Computed values

Crystal  Space group  Method  Remark  Computed excess of the least direct gap over the band gap in TASK [eV]
pyrite-type PtP2  Pa-3  TASK  -  0.41
barium platinate  P63/mmc, #194  TASK  -  0.00
CoAlO3  Pna21, #33  TASK  -  0.07
LiBC  Cmce  TASK  -  0.67
NdBN3H3  P63/m, #176  TASK  4f levels left out  0.00
Ba2SrO(O2)2  I4/mmm, #139  TASK  -  0.00
Hf3Ir2CuInSb2  Imm2, #44  TASK  -  0.31
CASN  Cc, #9  TASK  -  0.02
lutetium cobaltite perovskite  -  TASK  -  0.00
YSc3C3  R3c, #161  TASK  -  0.00
silver tantalate  R-3c, #167  TASK  -  0.08
LiIrSi2O6  C2/c, #15  TASK  -  0.01
NdBN2  R-3c  TASK  4f levels left out  0.04
NbBO4  I41/amd, #141  TASK  -  0.02
ordered Ga0.25Al0.75N  Pmn21, #31  TASK  -  0.00
Zn2AlPN4  I-4, #82  TASK  -  0.52